First-principles data

hcp Ag (P6₃/mmc, no. 194), [112̄0], [0001] shear strain component = +1.5% | PET-OMAD-S (machine-learned potential) | frequency of the lowest Γ-point optical mode (negative values denote imaginary frequencies) 71.68 cm-1